| Compound | Symmetry | System | Method | Remark | Result |
|---|---|---|---|---|---|
| MgZrN2 | I41/amd | Nb on Zr's site | r2SCAN with HSE06 band edges | - | transition level above valence band (+1/0) 1.59 eV; transition level below conduction band (+1/0) 0.00 eV |
| pre-perovskite PbTiO<sub>3</sub> | - | N dopant on an O site, site multiplicity 8, Wyckoff letter h, frac. coords 0.03 0.6 0 | HSE | further charges may be stable | transition level above valence band (+1/-1) 1.01 eV; transition level below conduction band (+1/-1) 2.51 eV |
| Li<sub>6</sub>Nb<sub>2</sub>O<sub>7</sub> | P-1, No. 2 | vacancy on the O sublattice, Wyckoff 2i, at 0.0 0.48 0.23 in direct coordinates | r2SCAN with HSE06 band edges | further charges may be stable; By its imaginary polar vibration the perfect crystal would distort at 0 K, and these numbers are for the undistorted form | transition level above valence band (+2/0) 0.64 eV; transition level below conduction band (+2/0) 0.65 eV; transition level above valence band (0/-1) 1.03 eV; transition level below conduction band (0/-1) 0.26 eV |
| KCu2NbSe4 | Ama2 | Cu on K's site | r2SCAN+rVV10 with HSE06 band edges | - | transition level above valence band (0/-1) 2.10 eV; transition level below conduction band (0/-1) 0.12 eV |